Calculated properties

CCSD(T)//ωB97X-D3(BJ) predicts that the protonolysis reaction WO(NH2)3F(g) + NH3(g) → WO(NH2)4(g) + HF(g) (remark: the same calculation in ωB97M-V missed its lab check on activation energies; the saddle lies below the separated products; its basis overbinds saddles with such heavy atoms, so the barrier is probably too low) has a 298 K activation enthalpy for the singlet channel measured from the separated-reactant asymptote of 73.3 kJ mol⁻¹.
r²SCAN+rVV10 gives the reaction O-H* + P(NMe2)3 → O-P(NMe2)2* + HNMe2 (first ligand exchange) on hydroxylated Al2O3(0001) of the α phase, with 15.3 bridging OH groups per nm² (periodic cell with a 1.37 nm² cross section) (remark: this method missed its lab check on barriers; a lower path may exist) an E(TS) − E(adsorbed reactants) of 2.23 eV, a ΔE‡ relative to separated reactants of 1.39 eV, an Ea,rev (from adsorbed products) of 2.40 eV and an overall Ea (max. rise from any state to a later state, incl. desorption) of 2.23 eV.
rev-vdW-DF2 predicts that the band of the Si-O stretch of OH bonded to Ru and Si (one mode per cell) at the reacting site after the step O-H* + Ru(EtCp)(dmpd) → O-Ru(dmpd)* + EtCpH (dmpd = 2,4-dimethylpentadienyl) on α-cristobalite SiO2(101) with 4.9 single silanols per nm² (1.6 nm² cell) (remark: not checked against measurements; the product may have lower forms) has a surface-normal component of the infrared intensity per cell of 35 km/mol.
hybrid DFT (HSE06) gives a complex of an Al dopant on a Si site and a missing C atom in 4H-carborundum (lowest-energy configuration for each charge state) (remark: not checked against measurements) a minimum principal component of the elastic dipole tensor for q = 0 (positive = expansive) of -3.7 eV, a second-largest principal component of the elastic dipole tensor for charge state 0 (positive if the defect expands the lattice) of -1.5 eV and an elastic dipole tensor, max. principal value (q = 0, > 0 for expansion) of 11.2 eV.
DFT-PBEsol gives the band of the W-F stretch of F bonded to Ru and W (mixed with the skeletal bend at W bonded to five F and three Ru; the lower in wavenumber of 2 such; one mode per cell) at the reacting site before the step WF5* → WF4* + F* (earlier: WF6 dissociates at its bond to F) on uncovered (0001) face of ruthenium (lateral cell size 1.0 nm²) (remark: not checked against measurements) a surface-normal component of the infrared intensity per cell of 0.0 km/mol.
ωB97M-V/C-PCM//B3LYP-D4 predicts that the aqueous oxidation of the Si-B bond of SiH2(OH)-BH3⁻ (a cluster model of boron-doped silicon) by H2O2 (1 M etchant, 3 extra explicit solvent waters, competing path to the lowest found, oxidation in multiple steps) (remark: this method missed its lab check) has a Δ‡G at 25 °C (greatest increase from the reactants or any preceding local minimum) of 146.1 kJ mol⁻¹.
HSE06-D3(BJ)//r²SCAN+rVV10 gives the reaction Ni(acnac)* + Cl* → Ni vacancy + NiCl(acnac)(g) (acnac = 4-iminopent-2-en-2-olate) at a top Ni atom (originally bonded to 5 Cl) on (10-14) NiCl2 (lateral cell area of 1.44 nm²) (remark: not checked against measurements; another spin state is close in energy) a desorption energy (E_des) of the etch product of 2.72 eV.
DFT (r2SCAN) gives S on N's site next to a vacancy of N in wurtzite AlN in P63mc (charge -2) (remark: leaves out electrons in basins with no nucleus) a q_Bader(Al) for one atom 3.4 Å from the defect center of 2.40 e, a q_Bader(N) for one atom 3.4 Å from the defect center of -2.42 e, a q_Bader(Al) for one atom 3.6 Å from the defect center of 2.37 e, a q_Bader(N) for one atom 4.0 Å from the defect center of -2.41 e, a q_Bader(N) for one atom 4.1 Å from the defect center of -2.42 e and a q_Bader(N) for one atom 4.2 Å from the defect center of -2.43 e.
DFT (r2SCAN) gives a complex of an As dopant on a N site and a Ca dopant on a Ga site in wurtzite gallium mononitride (lowest-energy configuration for each charge state) (remark: not checked against measurements) a minimum principal component of the elastic dipole tensor for q = 0 (positive = expansive) of 20.3 eV, a second-largest principal component of the elastic dipole tensor for charge state 0 (positive if the defect expands the lattice) of 39.1 eV and an elastic dipole tensor, max. principal value (q = 0, > 0 for expansion) of 39.1 eV.
CCSD(T)//ωB97X-D3(BJ) gives gaseous AlMe3(py) (name: trimethyl(pyridine)aluminium) (remark: not checked against measurements) a vertical ionisation energy (VIE) of 8.73 eV, an adiabatic ionisation potential (AIP) of 7.63 eV, a vertical electron affinity EA_v of 0.29 eV, an AEA of 0.79 eV and a negative-ion vertical detachment energy of 0.99 eV.
LAK on r²SCAN geometries gives InSb (F-43m) with Se on 6.25% of the Sb sites (9.0×10²⁰ cm⁻³) (periodic array of neutral dopants, at the undoped r2SCAN+rVV10 lattice, no spin-orbit coupling) (remark: not checked against measurements) a number of free electrons per dopant atom of 1.
ωB97M-V with measured sublimation enthalpies and rev-vdW-DF2's formation energy of the solid predicts that the reaction Mo((CH3)3CN)2(N(CH3)2)2(g) + 2 SiH4(g) → MoSi2(s) + 2 (CH3)3CNH2(g) + 2 CH3NCH2(g) + 3 H2(g) (remark: this method missed its lab check) has a ΔH_rxn(298 K) of -2.50 eV.
RPBE//rev-vdW-DF2 predicts that N2O(ad) → N2(ad) + O(ad) on Cp/Ir(111) (Cp precoverage 1.9 × 10¹⁴ cm⁻²) (simulation cell of 1.61 nm² in the surface plane) (remark: the layer has a lower arrangement that the search missed; counts from the reactant's rearranged layer; the top may be too high, as its layer is in a higher form than the reactant's) has an activation energy of the reverse reaction from the separately adsorbed products of 1.92 eV and an ETS − E(gas-phase reactant) of 0.12 eV.
DFT (r2SCAN) gives an O atom (bonded to 1 Ga and 2 Zn; 3.40 Å from the defect) at interstitial H (charge +1; as a hydroxyl; nearest metals Ga at 2.4 Å, Zn at 2.6 Å, Zn at 2.9 Å, Ga at 3.2 Å and Zn at 3.2 Å) in amorphous Ga-Zn oxide (Ga:Zn = 1:1) (remark: such values missed their lab check; a learned potential made the glass; includes a lasting rearrangement of the glass) a ¹⁷O quadrupolar coupling constant C_Q of 4.52 MHz and an asymmetry parameter η of the electric field gradient tensor of 0.32.
r²SCAN+rVV10 gives P substituting for Cl in free-standing monolayer BiOCl (remark: a further charge may be stable) a ground-state charge for electron chemical potential at midgap of 2 e.
r²SCAN-D4/SMD//B3LYP-D4 predicts that the reaction in which H2O2 in water oxidizes the indium–arsenic bond of the InAs model cluster In(OH)2(H2O)-AsH2 (2 additional explicit water molecules, 1 M etchant, stepwise oxidation) (remark: this method missed its lab check; the change with temperature is unreliable; the metal has fewer neighbors than in many solids, so may react far more easily than its film; the metal may hold too few waters; ωB97M-V's barriers on metals are below measured ones) has a decadic logarithm of the Eyring–Polanyi rate per bond in s⁻¹ at 80 °C with etchant at 1 mol dm⁻³ of 2.1.
DFT (r2SCAN) predicts that atomic Ga incorporated interstitially in silicon-rich a-SiN:H ([H] = 13 at.%) (in charge state +1, EF = (E_VBM + E_CBM)/2, averaged over the most favourable site per cell) (remark: not checked against measurements; the glass is a bond-switching model) has a solution energy relative to bulk Ga of 1.39 eV and a solution energy relative to a free gallium atom of -1.45 eV.
RPBE-D3(0) on r²SCAN+rVV10 geometries predicts that one F atom on free-standing monolayer h-BN with a Stone-Wales defect (the relaxed defect's two sides differ, and one is called the upper, where it lands from below) (remark: the atom heals the defect) has a total magnetic moment of 1 μ_B.
harmonic transition-state theory on rev-vdW-DF2 gives the reaction Al(C2H5)3* → Al(C2H5)2* + C2H5* on Al/Co-terminated CoAl(110) precovered with 2.2 CH2CHCH2 per nm² (0.91 nm² cell) (remark: this method missed its lab check on clean surfaces' barriers; no saddle, as the path falls straight to the products; may be too fast, as any rise to the separated fragments isn't counted) a base-10 logarithm of the reaction probability per incident gas molecule at 300 °C, if not blocked by the layer of -0.1.
HISS predicts that a Si vacancy near the Ge/Si(001) interface with the Ge pseudomorphic (2.1 Å into Si from interface 1, 4-fold Si-coordinated site) (remark: one site in one model; one charge is only metastable; the defect moves or rebonds away from this site; a nearby site is lower; a lower state of another sort isn't counted; the same calculation in HSE06 missed its lab check) has a trap energy ET − EV for the 0/-1 transition, referenced to the Ge valence band of -0.71 eV.
DFT-PBEsol predicts that titanium monoaluminide in P4/mmm (L10, [001] uniaxial tension superposed on 2 GPa hydrostatic tension, other stresses relaxed, stress and strain zeroed at the hydrostatic state) has a true tensile stress at 1% strain of 1.14 GPa and a true tensile stress at 2.5% strain of 2.86 GPa.
r²SCAN on r²SCAN+rVV10 geometries gives a C atom (in C4H10AlO; bonded to H, O and 2 C) of the adsorbed product of the step O-H* + AlMe2(OiPr) → O-AlMe(OiPr)* + CH4 on Ge(100)-(2×1) with every dimer capped by one OH and one H, the OH groups aligned on one side of the row (areal coverage of 0.78 per square nanometer) (remark: the product may have lower forms) a C Bader charge (ground state) of 0.63 e, a final-state Bader charge of C, including the core-hole charge of -0.50 e and a Bader electron gain ΔN of the adsorbate in response to core ionization (overestimates the transferred charge) of 0.10.
harmonic transition-state theory on optB88-vdW//rev-vdW-DF2 gives the reaction RhCl(CO)2* → Rh(CO)2* + Cl* on Si-terminated MnP-type RhSi(011) (axes b < a < c) precovered with 7.6 Cl per nm² (1.58 nm² cell) (remark: the same calculation in rev-vdW-DF2 missed its lab check on clean surfaces' barriers; the layer rearranges into a higher form than its reference, and a lower one may exist; any barrier to entering the layer is left out; may be too fast, as any rise to the separated fragments isn't counted) a base-10 logarithm of the reaction probability per incident gas molecule at 300 °C, if not blocked by the layer of 0.0.
RPBE//r²SCAN+rVV10 gives the reaction Al* + 3 F* + 2 CH4(g) → Al vacancy + AlF(CH3)2(g) + 2 HF(g) at a top Al atom (originally bonded to 6 F) on α-AlF3(01-12) at its sixfold site (1.92 nm² cell) (remark: r2SCAN+rVV10 missed its lab check on which materials etch) a total reaction energy per atom removed of 6.87 eV.